First-principles data

Formula  Symmetry  Theory  Calculated VBM–CBM gap [eV]
CaMnFeSi2  I-4m2  r2SCAN  0.00